According to r2SCAN, the (110) surface of antifluorite Mg2Ge in Fm-3m has a r2SCAN molecular adsorption energy of NH3 of -1.01 eV. At the r2SCAN level, Al2BiSb(11-20) surface in R3m, No. 160 shows a r2SCAN molecular adsorption energy of NH3 of -1.38 eV. According to r2SCAN, the (11-22) surface of Zr3Ta6C8 in P-31m has a r2SCAN molecular adsorption energy of NH3 of -1.07 eV. At the r2SCAN level, Ge13Li3Mg22Zr(13-41) surface in R3, No. 146 shows a r2SCAN molecular adsorption energy of NH3 of -1.53 eV. According to r2SCAN, Ba3OZn(100) surface in I4/mcm, No. 140 has a r2SCAN molecular adsorption energy of NH3 of -0.55 eV.